DFT results

Formula  Space group  System  Theory  Remark  Result
gaseous TeO3  -  name: tellurium trioxide  ωB97M-V without VV10//ωB97X-D3(BJ)  not checked against measurements  mean static electronic polarizability 6.81 Å³
gas-phase reaction e + Sb(SH)2 → SH⁺ + Sb(SH) + 2e  -  -  B2GP-PLYP-D3(BJ)//ωB97X-D3(BJ)  not checked against measurements  thermochemical threshold energy at 0 K 12.72 eV
InAs  F-43m  Ti on In's site at the intrinsic stacking fault on (111), charge +1  r2SCAN (VASP)  not checked against measurements; uncertain by about 0.005 eV from the potential step across the fault  segregation energy (on the site nearest the fault plane, negative if bound, from the side of the polar fault on which the guest's energy is lower) -0.051 eV
cubic Lu4Ru7Ge6  Im-3m  r2SCAN-optimized geometry  HSE06  -  product ρλ of resistivity and mean free path (constant mean free path) 24.4 ×10⁻¹⁶ Ω m²
a 6-atom Bi cluster on bare α-Al2O3(0001)  -  unreacted with the surface  rev-vdW-DF2  the same calculation in r2SCAN+rVV10 missed its lab check; the flat form isn't level  energy of the heaped or upright form less the flat-lying form -0.47 eV
low-density a-InGaZnO4 (ρ = 5.24 g/cm³)  -  O atom (bonded to 1 In, 1 Ga and 1 Zn; 2.82 Å from the defect) at an O vacancy holding one H (charge -1; as H on metal; the missing O was bonded to 2 Ga and 1 Zn; nearest metals Zn at 1.5 Å, Ga at 1.7 Å, Ga at 2.1 Å, In at 3.3 Å and In at 3.8 Å)  r2SCAN  not checked against measurements; a learned potential made the glass; metals trap two of the electrons, and in HSE06 such forms are almost never as stable as charge +1; without the cell's charged background, about 0.2 eV higher per unit of positive charge; with the core hole its sign may differ  initial-state O 1s binding-energy shift (relative to its element's mean in the defect-free film) 0.07 eV; initial-state O 1s binding-energy shift (relative to the same atom without the defect) -0.18 eV
dissociation of Rh(acac)2* into Rh(CH3C(O)CHC(CH2)O)(acac)* and H* on the Rh(211) surface  -  acac: acetylacetonate  r2SCAN+rVV10//rev-vdW-DF2  this method puts whole depositions too far uphill; the slab's lower magnetic state isn't used  reaction energy (each species adsorbed separately) -0.52 eV
monoclinic hafnium oxide  P2_1/c  defect pair of a substitutional Sn impurity at the Hf site and the H interstitial (Sn_Hf–H_i), charge 0, spin 1/2, about C1 symmetry, nucleus: Hf with 7 O at 2.06 to 2.23 Å, 3.95 Å from the atom with the most spin  HSE06  this charge is never the stable one  net spin on the atom (in its Voronoi cell) 0.007 electrons; net d spin on the atom (in its PAW sphere) 0.006 electrons